{"formula": "hydroxylated monoclinic HfO2(-111), with 2.3 terminal OH and 2.3 bridging OH per nm²", "case": "band of the O-H stretch of hydrogen-bonded OH bonded to two Hf (3 modes per cell), 1.3 nm² cell", "xc": "GGA-PBEsol", "remark": "not checked against measurements; rough, from few k-points", "infrared intensity (per cell, summed over both in-plane directions) [km/mol]": 7500}
{"formula": "vanadium–cadmium neutral-atom pair in isolation", "case": "lowest state found, E(AB) − E(A) − E(B)", "xc": "scalar-relativistic CCSD(T)", "remark": "not checked against measurements", "interaction energy (0.3 Å apart) [eV]": 7293.3, "interaction energy (0.35 Å apart) [eV]": 4906.4, "interaction energy (0.4 Å apart) [eV]": 3430.7, "interaction energy (0.45 Å apart) [eV]": 2474.0, "interaction energy (0.5 Å apart) [eV]": 1835.1, "interaction energy (0.6 Å apart) [eV]": 1026.2}
{"formula": "gas-phase reaction Al(CH3CH(CH2)CH3)2(CH2CHCH2) → AlH(CH3CH(CH2)CH3)(CH2CHCH2) + CH3C(CH2)CH3", "xc": "ωB97M(2)//PBE0-D3(BJ)", "remark": "the same calculation in ωB97M-V missed its lab check", "reaction enthalpy at 298 K [kJ/mol]": 101.7}
{"formula": "low-cristobalite SiO2(101) with 4.9 single silanol groups per square nanometre", "case": "reaction OH* + MeSO3H → O3SMe* + H2O (surface group's replacement), surface supercell of 1.63 nm²", "xc": "r2SCAN+rVV10", "remark": "not checked against measurements", "activation barrier (from the adsorbed state) [eV]": 0.91, "transition-state energy (relative to the separated reactants) [eV]": -0.12, "reverse barrier (from the adsorbed products) [eV]": 0.71}
{"formula": "scandium aluminum nitride (ScAl7N8)", "sg": "Cm", "case": "As incorporated on the Al sublattice, alloy with ordered site occupancy, 2a crystallographic site with 4 adjacent nitrogen atoms, 1.91 Å away on average", "xc": "HSE", "distance from the As atom to its nearest neighbour, N (charge +2) [Å]": 1.79, "displacement of the As atom from the lattice site (charge +2) [Å]": 0.01, "distance from the As atom to its nearest neighbour, N (charge 0) [Å]": 1.88, "displacement of the As atom from the lattice site (charge 0) [Å]": 0.07, "distance from the As atom to its nearest neighbour, N (charge -2) [Å]": 2.00, "displacement of the As atom from the lattice site (charge -2) [Å]": 0.49}
{"formula": "intergranular Ti in hcp Ru (Σ7 (0001) twist boundary)", "case": "substitutional at Ru site, 0.75 solute atoms/nm²", "xc": "PBEsol + Landauer transport", "remark": "the same calculation in r2SCAN missed its lab check on pure metals' clean boundaries; may not be converged", "specific resistance added to the clean boundary's [fΩ m²]": 0.016, "specific resistance [fΩ m²]": 0.642, "mean electron reflection probability [%]": 51.8, "Landauer conductance per area [×10¹⁵ S/m²]": 0.8077}
{"formula": "amorphous InGaZnO4 of low density (5.24 g/cm³)", "case": "13 O atoms (those within 4 Å of the defect) at interstitial H (charge -1; as H on metal; nearest metals In at 1.8 Å, Zn at 2.7 Å, Zn at 2.7 Å, Ga at 2.9 Å and Ga at 3.3 Å)", "xc": "r²SCAN", "remark": "not checked against measurements; a learned potential made the glass; usually not the lowest form at this charge; without the cell's charged background, about 0.2 eV higher per unit of positive charge", "mean initial-state O 1s binding-energy shift (relative to the same atoms without the defect) [eV]": -0.22}
{"formula": "substitutional Ag at the W site 3.1 Å below the Si-terminated (112) surface of tetragonal WSi2", "xc": "RPBE on rescaled rev-vdW-DF2 geometries", "remark": "the same calculation in rev-vdW-DF2 missed its lab check on pure metals", "substitution energy (Ag taken from solid Ag, W returned to solid W) [eV]": 2.71, "segregation energy (from the like site 5.1 Å deep, negative if this site is favored) [eV]": -0.53}
{"formula": "clean Si(111)-2×2 with adatoms", "case": "band of the antisymmetric deformation of SiH3 bonded to Si (2 modes per cell) at the reacting site after the step Si2H6(g) → Si2H5* + H* (at an adatom and the nearest rest atom (bare Si and bare Si)), 1.5 nm² cell", "xc": "GGA-PBEsol", "remark": "the product may have lower forms", "harmonic wavenumber (intensity-weighted mean) [cm-1]": 871}
{"formula": "wurtzite AlN with Zn on 16.7% of the cation sites and Ti on 16.7% of the cation sites", "case": "(0001) film at 0% biaxial strain, one quasi-random Al32Zn8Ti8N48 cell, single domain", "xc": "DFT-LDA", "remark": "not checked against measurements", "piezoelectric constant e33 [C/m²]": 1.82, "piezoelectric constant e31 [C/m²]": -0.62, "piezoelectric constant e15 [C/m²]": -0.28, "piezoelectric constant e31,f of a clamped film [C/m²]": -1.45}
{"formula": "(OH + H)/Ge(100)-(2×1) (one pair per dimer, all OH on one side of the row)", "case": "O atom (in ClMoO2; bonded to Mo; one of 2 alike) of the adsorbed product of the step O-H* + MoO2Cl2 → O-MoO2Cl* + HCl, coverage 0.78 × 10¹⁴ cm⁻²", "xc": "r2SCAN on r2SCAN+rVV10 geometries", "remark": "the product may have lower forms", "Bader charge of O (ground state) [e]": -0.80, "range of the initial-state O 1s shifts over the like atoms (highest less lowest) [eV]": 0.09}
{"formula": "non-crystalline In–Ga–Zn oxide with [In]:[Ga]:[Zn] = 5:1:3", "case": "Zn atom (neighbours O at 1.89, 1.90 and 1.91 Å; nearest metal In at 3.15 Å; 2.27 Å from the defect) at an O vacancy (charge +1; the missing O was bonded to 2 In, 1 Ga and 1 Zn; nearest metals In at 2.1 Å, Zn at 2.3 Å, In at 2.6 Å, In at 3.2 Å and Ga at 3.2 Å)", "xc": "HSE06 on r2SCAN geometries", "remark": "a learned potential made the glass; it may ionize in a larger cell; this form is never the stable one in HSE06", "net s spin on the atom (in its PAW sphere) [electrons]": 0.007, "net p spin on the atom (in its PAW sphere) [electrons]": 0.011, "net d spin on the atom (in its PAW sphere) [electrons]": 0.009}